First-principles data

Within r2SCAN, PdNb2Si2 (space group #71) (+0.75% uniaxial strain along [100]) is found to have an atomic volume of 15 Å³ per atom. Within PBEsol, Ag2Pt (space group #139) is found to have a bulk resistivity at room temperature of 3 μΩ cm. Ga2Cd2O5 (space group #160) was studied in HSE06, where its calculated E_g^dir equals 1.413 eV and its directional harmonic mean hole mass ⟨1/m_h*⟩⁻¹ equals 1.850 m0. Within GFN1-xTB (tight binding), 3R-MoSe2 (-0.75% uniaxial strain along [11-20]) is found to have a lowest Γ-point phonon frequency excluding acoustic modes (imaginary reported as negative) of 131.1 cm^-1. MgZrPdGa (space group F-43m) was studied in MS2, where its DOS within ~0.2 eV of E_F equals 0.394 states/eV per atom and its ⟨v_F⟩ equals 5.772 10⁵ m/s. Within HSE06, Ca2RbCl5 (space group #71) (at 4.5 GPa) is found to have a calculated E_g^dir of 6.136 eV. Within r2SCAN, NbPdGeSi (space group Pmn21) is found to have an atomic volume of 16 Å³ per atom. Within r2SCAN, Ca3SeC3 (space group P-6m2) (+1% biaxial strain in the (0001) plane) is found to have an atomic volume of 19 Å³ per atom. Within HSE06, Al2BSb3 (space group #119) is found to have a calculated E_g^dir of 0.706 eV. Within PET-OMat-S (machine-learned potential), Zn2Pt3W (space group #123) is found to have an atomic volume of 15 Å³ per atom. TiHf2S3 (space group #190) was studied in PET-OMAD-S (machine-learned potential), where its compression modulus equals 151 GPa. NbTa2ZrB4 (space group #25) was studied in HSE06 (remark: doubtful: it includes the strain energy of another functional's geometry), where its formation energy per atom equals -0.9 eV atom⁻¹.